| formula | space group | system | theory | result |
|---|---|---|---|---|
| LaFe2C2 | Fddd, no. 70 | - | r²SCAN | real permittivity ε′ at 633 nm 2.6; imaginary part of the dielectric constant at a wavelength of 633 nm 19 |
| AcMg2Pt | Cmcm | - | r²SCAN | mean atoms-in-molecules (AIM) charge on Ac 1.29 e; mean atoms-in-molecules (AIM) charge on Mg 1.05 e; mean atoms-in-molecules (AIM) charge on Pt -3.39 e |
| Sr2In12Ga | P4/nbm, no. 125 | - | r²SCAN | heat of formation -0.27 eV/atom |
| La2CrB10 | Pbam, no. 55 | - | r²SCAN | 44 component of the elastic stiffness tensor in Voigt notation 115 GPa; 55 component of the elastic stiffness tensor in Voigt notation 115 GPa; 66 component of the elastic stiffness tensor in Voigt notation 196 GPa |
| CoFeSbO6 | P-31c, no. 163 | - | r2SCAN+U | absolute value of eQV_zz/h at the oxygen nucleus 7.25 MHz; highest pure quadrupole resonance frequency of oxygen 2.16 MHz |
| BaSnSi3O9 | P-6c2, no. 188 | tin-119 Mössbauer spectra | r²SCAN | isomer shift (IS) at the Sn site relative to CaSnO3 or SnO2 -0.19 mm/s; quadrupolar splitting for Sn 0.07 mm/s; Vzz at the Sn nucleus -0.79 ×10²¹ V/m²; tin electric field gradient (EFG) asymmetry parameter 0.00 |
| BaCaFeN2 | C2/m, no. 12 | - | r²SCAN | incompressibility 58 GPa |
| ErMn2Si2 | I4/mmm | - | r²SCAN | density of states at the Fermi level 0.37 per eV per atom |
| Ca2FeAlAsO3 | P4/nmm, no. 129 | - | r²SCAN | normalized volume derivative of the magnetic moment, (V/M)(dM/dV) 0.82; B 108 GPa |
| CuRh5S8 | F-43m, no. 216 | - | r²SCAN | density of states at the Fermi level 0.44 per eV per atom |
| C9H10O4 | P-1 | - | r2SCAN+rVV10 | electron occupation of the 2p subshell per carbon atom 2.6; DOS-weighted average of E − E_VBM over occupied C 2p states -5.20 eV; electron occupation of the 1s subshell per hydrogen atom 0.6; DOS-weighted average of E − E_VBM over occupied H 1s states -5.62 eV; electron occupation of the 2p subshell per oxygen atom 4.4; DOS-weighted average of E − E_VBM over occupied O 2p states -4.36 eV |
| Mn6Ge2CN | P-4m2, no. 115 | - | r²SCAN | Mn-3d N(EF) per eV per Mn atom 0.39; Ge-4s N(EF) per eV per Ge atom 0.030; Ge-4p N(EF) per eV per Ge atom 0.30; C-2p N(EF) per eV per C atom 0.14; N-2p N(EF) per eV per N atom 0.11 |
| C8H13NO3S | P21 | - | r2SCAN+rVV10 | electron occupation of the 2p subshell per carbon atom 2.9; DOS-weighted average of E − E_VBM over occupied C 2p states -4.49 eV; electron occupation of the 1s subshell per hydrogen atom 0.7; DOS-weighted average of E − E_VBM over occupied H 1s states -4.80 eV; electron occupation of the 2p subshell per oxygen atom 4.6; DOS-weighted average of E − E_VBM over occupied O 2p states -3.80 eV |
| MoMnRh6 | P4/mmm, no. 123 | - | r²SCAN | mean atoms-in-molecules (AIM) charge on Mo 1.06 e; mean atoms-in-molecules (AIM) charge on Mn 0.91 e; mean atoms-in-molecules (AIM) charge on Rh -0.33 e |
| CrRh5Ir2 | I4/mmm, no. 139 | - | r²SCAN | μ_0M_s 0.17 T; spin polarization of the density of states at the Fermi level 15 % |
| BiMgRuO6 | P-31c | 99Ru Mössbauer spectrum | r²SCAN | Ru Mössbauer isomer shift with respect to ruthenium metal 0.13 mm/s; Ru quadrupole interaction eQV_zz 0.06 mm/s; Vzz at the Ru nucleus 0.76 ×10²¹ V/m²; ruthenium electric field gradient (EFG) asymmetry parameter 0.41 |
| Sc2Ru3Al | P63/mmc, no. 194 | - | r²SCAN | net spin moment 0.33 Bohr magnetons per atom |
| BaCuBi2 | Cmcm | - | r2SCAN+rVV10 | mean atoms-in-molecules (AIM) basin volume for Ba 28.9 Å3; mean atoms-in-molecules (AIM) basin volume for Cu 18.0 Å3; mean atoms-in-molecules (AIM) basin volume for Bi 36.3 Å3 |
| Li5CoCl8 | Cmmm | - | r2SCAN+U | electron effective mass 5.20 mₑ |
| Cu3PO4 | P-3m1, no. 164 | - | r²SCAN | electron occupation of the 3d subshell per copper atom 9.7; DOS-weighted average of E − E_VBM over occupied Cu 3d states -1.42 eV; electron occupation of the 3p subshell per phosphorus atom 1.1; DOS-weighted average of E − E_VBM over occupied P 3p states -8.04 eV; electron occupation of the 2p subshell per oxygen atom 5.1; DOS-weighted average of E − E_VBM over occupied O 2p states -6.00 eV |
| YInTe2 | R3m, no. 160 | - | HSE | computed band gap 0.32 eV |
| Sr8Ga2P | C2/m, no. 12 | - | r²SCAN | Sr–P nearest-neighbor distance 2.98 Å; Sr–Ga nearest-neighbor distance 3.23 Å |
| Ba2Gd2Co4O11 | P2/m, no. 10 | - | r2SCAN+U | 46 component of the elastic stiffness tensor in Voigt notation -0.3 GPa |
| Bi6ZrO8(PO4)2 | C2 | - | r2SCAN shifted to the HSE06 gap+SOC | lowest photon energy with direct absorption coefficient α_dir ≥ 1 μm⁻¹ 3.84 eV; computed optical absorption onset relative to Eg 0.09 eV; lowest photon energy with direct absorption coefficient α_dir ≥ 10 μm⁻¹ 4.51 eV; 589 nm absorption coefficient due to k-conserving transitions 0.00 per μm; theoretical maximum power conversion efficiency of a 0.5 μm thick solar cell from direct absorption 0.2 % |
| TiPtZn | P-62m, no. 189 | - | r²SCAN | μ_0M_s 0.13 T; spin polarization of the density of states at the Fermi level -4 % |
| Zr5FeBi3 | P-62m | - | r²SCAN | heat of formation -0.41 eV/atom |
| Rb3Li3Sb2 | R-3m | - | r2SCAN+rVV10 | atomic volume 35.6 A^3/atom |
| RbSrVSe4 | P21/m, no. 11 | - | r2SCAN+rVV10 | E_hull 0.0 meV/atom; cohesive energy of the solid 4.07 eV/atom; volumetric mass density 4.24 g/cm³ |
| SrLa3Ge8 | P-4m2, no. 115 | - | r²SCAN | electron occupation of the 5d subshell per lanthanum atom 2.1; occupied La 5d band center relative to the Fermi level -2.47 eV; electron occupation of the 4f subshell per lanthanum atom 0.2; occupied La 4f band center relative to the Fermi level -1.49 eV; electron occupation of the 4s subshell per germanium atom 1.4; occupied Ge 4s band center relative to the Fermi level -8.70 eV |
| SrSnP | P4/nmm | - | r2SCAN+rVV10 | DOS at the Fermi level (SOC included) 0.27 per eV per atom |
| Zn3AsBr3 | Pm, no. 6 | - | r2SCAN+rVV10 | heat of formation -0.72 eV/atom |
| Mg2Al3Ge | R-3m, no. 166 | - | r²SCAN | Al–Ge nearest-neighbor distance 2.67 Å; Mg–Al nearest-neighbor distance 3.14 Å |